Computed values

According to HSE06, hexagonal LaNiSb (P63/mmc) has a cell volume per atom of 23.5 Å³ per atom. At the PBEsol level, orthorhombic TaZrCN (Pmm2) (remark: without LO-TO splitting) shows a maximum zone-center phonon frequency (no LO-TO splitting) of 741 cm^-1.